PBE0-D3(BJ) predicts that the gas-phase reaction BHF2 → BF + HF (remark: the same calculation in ωB97M-V missed its lab check on main-group barriers) has an activation enthalpy at 298 K (one step) of 418.6 kJ/mol and an activation entropy at 298 K and 1 bar (one step) of 15 J/(mol K).

HSE predicts that nitrogen in an interstitial position adjacent to nitrogen in an interstitial position in 4H-SiC (4H polytype, charge -1, spin 1/2, about C1 symmetry, nucleus: Si with 4 C at 1.84 to 1.89 Å, 2.52 Å from the atom with the most spin) (remark: this charge is never the stable one; the isotropic part lacks core polarization) has a principal ²⁹Si hyperfine value (smallest in size) of -81.9 MHz, a principal ²⁹Si hyperfine value (middle in size) of -82.7 MHz and a principal ²⁹Si hyperfine value (largest in size) of -110 MHz.